First-principles data

PmRu2CP (space group Cmcm, no. 63) was studied in PBEsol, Reuss's bound at 300 K, where its Reuss-averaged bulk modulus at 300 K (PBEsol) equals 198 GPa.